DFT results

We ran DD-RSH-CAM on scandium on the silicon site in Si2CN4 in Aea2, #41 (remark: a charge may not be stable; the carriers may be the host's own; a further charge may be stable; this method missed its lab check) and found that its minimum stable charge q_min is -2 e.
When V on C's site at the coherent twin boundary on (111) in C in Fd-3m, #227 (charge state +1) is calculated with PBEsol on r2SCAN geometries (remark: not checked against measurements; the charge may not stay on the guest; a lower structure may be missing), the E_seg at the site nearest the fault plane, negative for binding is 0.245 eV and the segregation energy at the lowest-energy site near the fault (negative = bound) is -0.427 eV.
When an O atom (bonded to 3 In at 2.07 to 2.17 Å) in amorphous indium-zinc oxide (2:1 In:Zn) (quenched sample no. 6, free of defects) is calculated with r2SCAN with semicore states (remark: such values missed their lab check; a learned potential made the glass), the NQCC C_Q for ¹⁷O is 5.74 MHz.
When a missing carbon atom neighboring germanium on the silicon site in 4H-SiC in P6_3mc, #186 (lowest-energy structure taken separately for each charge) is calculated with DD-r2SCAN (remark: not checked against measurements), the transition level ε(0/+1) measured from the VBM is 1.95 eV, the pressure coefficient of the (+1/0) charge transition level with respect to the valence band edge is -3 meV/GPa and the rate of change with pressure of E_C − E_T for the (+1/0) level is 6 meV/GPa.
When a 3-atom Rh cluster on Al(111) (lowest form found, including any reaction with the surface) is calculated with r2SCAN+rVV10 (remark: it reacts with the surface, and a lower structure may well be missing), the binding energy of the cluster to the surface, relative to the free cluster in the same frozen geometry (positive if bound) is 19.94 eV.
We ran rev-vdW-DF2 on the reaction Ir(hfac)(CO)* → Ir(hfac)* + CO* on Ir(100) (hfac: hexafluoroacetylacetonate) (remark: the barrier may be far too high, as the path may not begin at the reactant's lowest pose) and found that its Ir-C bond length in the transition state (breaking bond) is 2.54 Å, its transition-state imaginary-mode wavenumber with immobile slab atoms, sign dropped is 86 cm^-1, its q_ads(TS), net Bader charge is -0.87 e and its change in forward activation energy on including zero-point energy is -0.01 eV.
When an In atom (bonded to 6 O; 3.98 Å from the defect) at an O vacancy with one H 4.2 Å away (charge -1; as H on metal; the missing O was bonded to 2 In and 2 Ga; the metals nearest to the vacant site are In at 1.6 Å, Zn at 1.8 Å, Ga at 1.9 Å, Ga at 3.1 Å and Ga at 3.6 Å) in amorphous multicomponent oxide with In, Ga and Zn cations in a mole ratio of 2:3:1 is calculated with HSE06 on r2SCAN geometries (remark: such values missed their lab check, which had only other elements; a learned potential made the glass; it may ionize in a larger cell; metals trap two of the electrons, and in HSE06 such forms are almost never as stable as charge +1), the ¹¹⁵In NQCC (C_Q) is -256 MHz.
We ran RPBE//rev-vdW-DF2 on the reaction Mo(N(CH3)2)3(NH)* → Mo(N(CH3)2)2(NH)* + N(CH3)2* on Mo/N-terminated β-Mo2N(001) and found that its activation barrier relative to the adsorbed reactant is 0.71 eV.